Simulation summary

rock-salt rubidium fluoride, Schottky defect (V_cation + V_anion) by r²SCAN → formation energy E_f with isolated, fully charged constituents 2.19 eV
zircon-type ZrSiO4, neutral missing O atom (v_{O}), net charge 0 by r²SCAN (remark: this method missed its lab check) → ΔEf referenced to half a gas-phase O2 molecule 6.08 eV
rock-salt potassium iodide, neutral missing I atom (v_{I}), net charge 0, unpaired electrons: 1 by CCSD(T) embedded in RPA+ (remark: this method missed its lab check) → ΔEf referenced to half a gas-phase I2 molecule 4.26 eV
θ-aluminum oxide, neutral missing O atom (v_{O}) (on the site with bonds of Al 1.75, Al 1.87, Al 1.87 Å), net charge 0 by CCSD(T) embedded in RPA+ (remark: this method missed its lab check) → ΔEf referenced to half a gas-phase O2 molecule 7.36 eV
YOF, neutral F vacancy, rhombohedral, charge 0, unpaired electrons: 1 by CCSD(T) embedded in RPA+ (remark: not checked against measurements) → ΔEf referenced to half a gas-phase F2 molecule 7.03 eV
NaCl, Schottky pair, rock-salt by RPA+ on r²SCAN's orbitals → formation energy E_f with isolated, fully charged constituents 2.33 eV
ordered crystalline IGZO, neutral missing O atom (v_{O}) (on the site with bonds of Ga 1.87, Zn 1.98, Zn 1.98, Ga 2.15 Å), net charge 0 by CCSD(T) embedded in RPA+ (remark: this method missed its lab check) → ΔEf referenced to half a gas-phase O2 molecule 4.73 eV
CsCl-type cesium iodide, neutral missing I atom (v_{I}), net charge 0, unpaired electrons: 1 by RPA+ on r²SCAN's orbitals (remark: this method missed its lab check) → ΔEf referenced to half a gas-phase I2 molecule 4.26 eV